We ran r2SCAN on L12 VRh3 and found that its compression modulus is 280 GPa.